Computed values

With ωB97M-V//ωB97X-D3(BJ), we obtain for the ligand-exchange reaction TaCl5 + Al(N(CH3)2)3 → Ta(N(CH3)2)Cl4 + Al(N(CH3)2)2Cl in the gas phase (remark: not checked against measurements; a lower saddle may exist) a H(TS) − ΣH(isolated starting reactants) at 298 K for step 2 of 2 on the singlet path of -78.9 kJ/mol.

Calculations on tetragonal (P42/nmc) ZrO2 with Mg on 6.25% of the cation sites and compensating vacancies on 3.12% of the O sites (clamped to the polar phase's (111) plane at 0% biaxial strain, in its own lowest orientation, one quasi-random Zr30Mg2O62 cell) with PBEsol (remark: not checked against measurements) yield a min(a_pc, b_pc, c_pc) of 5.067 Å, a second-longest pseudocubic lattice parameter of 5.069 Å and a largest pseudocubic lattice parameter of 5.164 Å.

Calculations on the transfer of one hydrogen atom from adsorbed Mo(NH3)Cl4 to the Mo/N-terminated β-Mo2N(001) surface to leave adsorbed Mo(NH2)Cl4 with harmonic transition-state theory on RPBE//rev-vdW-DF2 yield a log10 of the forward rate constant in s⁻¹ at 200 °C of -0.4, a log10 of the forward rate constant in s⁻¹ at 300 °C of 1.8, a log10 of the forward rate constant in s⁻¹ at 400 °C of 3.4 and a log10 of the site-normalized backward rate constant in s⁻¹ at unit coverages, 300 °C of 0.4.

Calculations on the mean line of the regular O atoms inside the amorphous HfO2 in a stack of La-doped HfO2/SiO2 on Si(001) with r²SCAN ΔSCF on HSE06 geometries (remark: one small model of the interface; includes this model's interface dipole) yield an O 1s core-level shift relative to the mean binding energy inside the amorphous SiO2 on the channel's top face of -2.19 eV.

With r²SCAN+rVV10, we obtain for a shorted BaTiO3 FeCAP (P4mm phase, (001) orientation) with RuO2-terminated SrRuO3(001) on both sides (17 cation planes thick, ending in BaO, at -3% biaxial strain, cubic perovskite SrRuO3 strained to fit the film, abrupt single-domain model, at the interface that the polarization points toward) (remark: not checked against measurements) a number of contacts from film O to electrode Ru, normalized by interface area of 6.8 per nm², a shortest contact distance between film O and electrode Ru atoms of 2.17 Å, an average contact length d_avg from oxygen in the film to ruthenium in the electrode of 2.17 Å, a number of contacts from film Ba to electrode O, normalized by interface area of 27.0 per nm², a shortest contact distance between film Ba and electrode O atoms of 2.75 Å and an average contact length d_avg from barium in the film to oxygen in the electrode of 2.75 Å.

With HSE06 (relaxed in HSE06), we obtain for F_i in a-In-Zn-O (In:Zn = 1:5) (mean across sites, E_F at CBM, reservoir ½F2) (remark: a learned potential made the glass; not checked against measurements) an E_f (q = -1) of -3.06 eV.

With PBE0-D3(BJ)/SMD//B3LYP-D4, we obtain for the aqueous oxidation of the Si-H bond of Si-H on the dimer of a nine-atom cage cut from Si(100) and capped with H (a cluster model of silicon) by HO2⁻ (with 3 extra water molecules treated explicitly, 1 mol L⁻¹ etchant, oxidation via a multistep mechanism) (remark: this method missed its lab check; the change with temperature is unreliable) a lg(k/s⁻¹) per bond from Eyring theory at 80 °C and c(etchant) = 1 mol/L of 1.2.

With r2SCAN, we obtain for heavily silicon-doped ZnO (P63mc, 6.25% of the zinc replaced, 2.6×10²¹ dopant atoms/cm³) (periodic neutral impurities, r2SCAN lattice of the undoped host, spin-orbit coupling neglected) (remark: not checked against measurements) a ΔE_V on doping (host-core aligned) of -0.032 eV, a Bloch character retained by the valence band edge of 67 %, an atom-projected weight of Si at the valence band edge E_V of 0.0 %, a shift of the conduction band minimum on doping, referenced to the host atomic cores of -0.334 eV, a conduction-band-edge spectral weight after doping of 93 % and a proportion of the CBM wavefunction residing on Si of 2.9 %.

Calculations on a Ga atom (bonded to 4 O; 3.37 Å from the defect) at interstitial H (charge -1; as H on metal; nearest metals Ga at 1.6 Å, Zn at 1.7 Å, In at 3.3 Å, Ga at 3.4 Å and In at 3.4 Å) in low-density amorphous InGaZnO4 (5.24 g/cm³) with r2SCAN (remark: not checked against measurements; a learned potential made the glass; usually not the lowest form at this charge; without the cell's charged background, about 0.2 eV higher per unit of positive charge; with the core hole its sign may differ) yield an initial-state Ga 1s core-level binding energy shift relative to the Ga average in the defect-free film of -0.13 eV and a defect-induced initial-state shift in the Ga 1s binding energy of the same atom of -0.05 eV.

Calculations on one Mg atom on free-standing pristine monolayer 1H-MoSe2 with HSE06+rVV10 on r²SCAN+rVV10 geometries (remark: not checked against measurements; the saddle is unconfirmed; assumes that the spin changes freely) yield a penetration barrier through the sheet from the landing site of 2.90 eV.

Calculations on a suspended (110)-oriented film, 1.21 nm in thickness, of Rh (No. 225) (slab of 9 atomic layers, ordered O adlayer (9.8 atoms/nm²) on the top surface) with PBEsol on rescaled r²SCAN geometries (remark: not checked against measurements) yield an E_ads per O atom (vs. ½ O2, negative = exothermic, ZPE excluded) of -1.84 eV.

With PBEsol (partly with r²SCAN force constants) + T-matrix and Boltzmann transport, we obtain for a substitutional Pb atom in diamond-cubic Ge (charge q = 0, n_def = 1×10²⁰ cm⁻³) (remark: the same calculation in r2SCAN missed its lab check; the host's gap nearly or wholly closes in this functional) a lattice contribution to the thermal conductivity at 200 K of 43.2 W/m·K, a lattice contribution to the thermal conductivity at 400 K of 24.0 W/m·K and a lattice contribution to the thermal conductivity at 600 K of 16.4 W/m·K.

With ωB97M-V//ωB97X-D3(BJ), we obtain for the formation of the CO⁺/Ru(CO)(PF3)⁻ ion pair in electron collisions with free Ru(CO)2(PF3) molecules (remark: not checked against measurements) a thermochemical reaction threshold ΔE(0 K) of 14.20 eV.

Calculations on a free-standing (110) slab of polar orthorhombic (Pca21) ZrO2 with 8 cation layers (polar direction c, at the film's own equilibrium in-plane lattice, areas of the bulk-truncated cell, no surface passivation) with HSE06 on r²SCAN+rVV10 geometries (remark: not checked against measurements) yield a surface energy per unit area (mean of both faces) of 1.5 J/m^2, a ΔE_tot w.r.t. the bulk P21/c phase of 501.6 meV per cation, a polymorph energy of the bulk from which the slab was cut, measured from the monoclinic (P21/c) bulk of 62.7 meV per cation and an absolute value of the vacuum-level discontinuity across the film of 0.01 eV.

Calculations on an O atom (bonded to 2 In, 1 Ga and 1 Zn at 1.80 to 2.22 Å) in amorphous In-Ga-Zn-O (In:Ga:Zn = 3:1:1) (defect-free, melt-quenched sample 2) with r2SCAN (remark: such values missed their lab check; a learned potential made the glass) yield a ¹⁷O quadrupole coupling C_Q (eQV_zz/h) of -2.29 MHz and an EFG asymmetry parameter η of 0.60.

With rev-vdW-DF2, we obtain for atomic Cl on the Ru(0001) surface (1.7 Cl atoms/nm², most stable site) a signed vertical distance of Cl above the clean slab's top atoms of 1.94 Å, a distance between Cl and the closest Ru atom of 2.49 Å and a Bader charge on Cl of -0.44 e.

Calculations on the aqueous cleavage of the Si-Si bond of SiH3-SiH3 (a cluster model of silicon) by water (neat H₂O, direct path not via an adduct, 3 added explicit H₂O) with LC-ωPBE-D3(BJ)/SMD//B3LYP-D4 (remark: this method missed its lab check; the change with temperature is unreliable) yield a per-bond log10 TST rate (rate in s⁻¹) in water alone at T = 80 °C of -9.3 and a per-bond log10 TST rate (rate in s⁻¹) in water alone at T = 160 °C of -6.5.

Calculations on zirconium replacing aluminum at the fault corresponding to the peak of the [001](110) GSFE curve of AlRu (No. 221) with r2SCAN (remark: this method probably overstates the magnetism) yield a magnetic moment of the zirconium atom on the lattice site closest to the fault of 0.02 μB and a m_Zr away from the fault (bulk-like site) of 0.00 μB.

Calculations on [Mn(C2H3N3)(H2O)5]²⁺(aq) ⇌ [Mn(C2H2N3)(H2O)5]⁺(aq) + H⁺(aq) (ligand, in any protonation state: 1,2,4-triazole) with r²SCAN-D4/SMD//B3LYP-D4 with no outer waters and a literature proton hydration energy (remark: the same calculation in ωB97M-V/SMD missed its lab check; the method's mean absolute error on like measurements is 4.0 log units) yield a −log₁₀ K_a (T = 25 °C) of 6.3.

With r2SCAN, we obtain for fcc Ag Σ3 (77-5)/(-1 -1 11) [1-10] asymmetric tilt grain boundary (remark: may depend on the cell's size) a radius of the largest interstitial hole, to the nearest nucleus of 2.20 Å.

Calculations on the reaction Ir(EtCp)(cod)* → Ir(cyclo[CCH2CH2CHCHCH2CH2CH])(EtCp)* + H* on Ir(111) precovered with 0.6 (EtCp) per nm² (1.61 nm² cell, cod: 1,5-cyclooctadiene) with RPBE//rev-vdW-DF2 (remark: it binds differently on the clean surface) yield a change in apparent activation energy relative to the clean surface, both measured from the gas phase of 0.31 eV.

Calculations on gaseous ZrOBr2⁺ (doublet, cation of: dibromooxozirconium) with ωB97X-D3(BJ) yield a harmonic vibrational frequency of mode 1 of 6 (ascending order) of 124 cm-1, a harmonic vibrational frequency of mode 2 of 6 (ascending order) of 133 cm-1, a harmonic vibrational frequency of mode 3 of 6 (ascending order) of 152 cm-1, a harmonic vibrational frequency of mode 4 of 6 (ascending order) of 219 cm-1, a harmonic vibrational frequency of mode 5 of 6 (ascending order) of 297 cm-1 and a harmonic vibrational frequency of mode 6 of 6 (ascending order) of 1067 cm-1.

Calculations on the gas-phase dissociation InMe2(NMe3)⁻ → InMe(NMe3) + CH3⁻ with ωB97M-V//ωB97X-D3(BJ) (remark: not checked against measurements) yield a dissociation energy at 0 K of 2.10 eV.

Calculations on Si-N bond breaking by H2O (aqueous, Si3N4 cluster model Si(NH2)2F-NHSiH3) (6 additional explicit water molecules, pure water, associative mechanism) with PBE0-D3(BJ)/SMD//B3LYP-D4 (remark: this method missed its lab check; in ωB97M-V/SMD it lies below a neighboring minimum, so is no barrier from that side) yield a Gibbs free energy of the second transition state (H transfer) relative to the separated reactants at 25 °C of 43.1 kJ/mol, a G(TS3, 2 H transfers) − ΣG(isolated reactants) at 25 °C of 40.8 kJ/mol and a Gibbs free energy of TS5 (H transfer) relative to the separated reactants at 25 °C of 8.1 kJ/mol.